crystal  space group  system  theory  remark  result
pristine RuAl(110)  -  Cl atom (bonded to Al and 2 Ru of the surface; one of 2 alike) of reacted NbCl5 (split into Cl3Nb (on Al and Ru) and 2 × Cl (on Al and Ru)), surface concentration Γ = 1.00 nm⁻²  r2SCAN ΔSCF on r2SCAN+rVV10 geometries  not checked against measurements; other products may be lower  ΔE_B(Cl 2p3/2) + Φ(adsorbate-free surface), relative to the average over 5 Cl bonded to Nb in gaseous NbCl5 -2.28 eV; initial-state part of the Cl 2p3/2 shift (relative to Cl bonded to Nb in gaseous NbCl5, a mean over 5 such atoms, after adding the adsorbate-free surface's work function) 0.17 eV; final-state (screening) part of the Cl 2p3/2 shift (relative to Cl bonded to Nb in gaseous NbCl5, a mean over 5 such atoms, after adding the adsorbate-free surface's work function) -2.45 eV
amorphous Ga-Zn oxide (Ga:Zn = 1:2)  -  Zn atom (with a share of the trapped electrons; neighbours O at 1.90, 2.10 and 2.15 Å; nearest metal Zn at 2.37 Å; 1.97 Å from the defect) at an O vacancy holding one H (charge -1; as H on metal; the missing O was bonded to 4 Zn; nearest metals Zn at 1.8 Å, Zn at 1.8 Å, Zn at 2.0 Å, Zn at 2.2 Å and Ga at 3.1 Å)  r²SCAN  such values missed their lab check; a learned potential made the glass; it may ionize in a larger cell; metals trap two of the electrons, and in HSE06 such forms are almost never as stable as charge +1  ⁶⁷Zn quadrupole coupling constant (C_Q) -30.6 MHz; asymmetry parameter of the nuclear quadrupole interaction 0.33
α-cristobalite SiO2(101) slab bearing 4.9 single silanols (≡Si-OH) per square nanometer of surface  -  band of the Si-O stretch of OH bonded to In and Si (one mode per cell) at the reacting site after the step O-H* + InMe3 → O-InMe2* + CH4, 1.6 nm² supercell  rev-vdW-DF2  such values missed their lab check in r2SCAN+rVV10; the product may have lower forms  vibrational frequency in the harmonic approximation 832 1/cm
clean (111) surface of iridium  -  band of the bend of IrH bonded to 9 Ir (mixed with the rock of GeH3 bonded to Ir; the higher in wavenumber of 2 such; one mode per cell) at the reacting site after the step GeH4 → GeH3* + H*, 1.0 nm² supercell  r2SCAN+rVV10  not checked against measurements; the product may have lower forms  integrated IR absorption intensity per cell, polarised along the surface normal 0.4 km/mol
alpha-aluminum oxide  No. 167  Al-site Ge paired with Al-site Ge, ground-state configuration in each charge state  HSE  the pair may not be bound; its two charges lie on unlike sites or axes; not checked against measurements  trap level E_t − E_v (0/2+) 5.11 eV; pressure coefficient of the (+2/0) transition level relative to the valence band maximum 28 meV/GPa; pressure dependence of the (+2/0) level depth below E_C, d(E_C − E_T)/dP 24 meV/GPa
3C-silicon carbide  No. 216  Si-site Au, 3C polytype, charge +2, spin 1/2, about C3v symmetry, nucleus: Si with 4 C at 1.87 to 1.88 Å, 5.03 Å from the atom with the most spin, mean of 3 alike  PBEsol on HSE06 geometries  the isotropic part lacks core polarization  ²⁹Si Fermi contact term -4.61 MHz; A_dip(²⁹Si) (A∥ = A_iso + 2A_dip) -1.30 MHz
AlH–Cl bond-breaking step AlHCl* → AlH* + Cl* on Al-terminated D023-ZrAl3(110)  -  -  r2SCAN+rVV10//rev-vdW-DF2  the same calculation in rev-vdW-DF2 missed its lab check  intrinsic activation energy of the surface step, from the adsorbed reactant 0.30 eV
monoclinic hafnia  No. 14  O-site S paired with Hf-site Zr, charge +1, spin 1/2, on the O site with 3 Hf at a mean 2.08 Å, about C1 symmetry, nucleus: O with 3 Hf at 2.08 to 2.14 Å, 2.58 Å from the atom with the most spin  PBEsol on HSE06 geometries  this charge is never the stable one  isotropic hyperfine parameter a for ¹⁷O -4.53 MHz; uniaxial hyperfine constant b of the oxygen-17 nucleus (A∥ = a + 2b) -5.46 MHz; ¹⁷O nuclear quadrupole coupling e²Qq/h -1.12 MHz; spin-up minus spin-down electron count in the atom's Voronoi cell 0.035 electrons
CoCp2 adsorbed on hydroxylated bixbyite Y2O3(111), with 3.1 bridging OH per nm²  -  associative (non-dissociative) adsorption at 0.52 nm⁻²  r2SCAN+rVV10  not checked against measurements  adsorption energy (negative if bound) -0.96 eV
Lu–Re pair (neutral atoms, isolated)  -  lowest-energy state found, zero impact parameter, as a function of c.m. collision energy  scalar-relativistic ωB97M-V  not checked against measurements  distance of closest approach at 300 eV 0.971 Å; distance of closest approach at 1000 eV 0.751 Å; distance of closest approach at 3000 eV 0.574 Å
F-covered Cu(100) at a coverage of 23.7 F atoms/nm², starting from the clean surface  -  removal of one surface atom as CuF2(g), surface unit cell of 1.01 nm²  RPBE//r2SCAN+rVV10  not checked against measurements; a rebuilt layer, which a real surface needn't reach; an upper bound  removal energy at the easiest site found, with any ligands taken from the surface 1.20 eV
RhAl  Pm-3m  Bi on Al's site, rich limits set by the pure elements or spontaneous vacancies, ignoring other compounds  r²SCAN  not checked against measurements  solution energy of Bi under Rh-rich conditions, relative to bulk Bi 3.12 eV; solution energy of Bi under Al-rich conditions, relative to bulk Bi 4.90 eV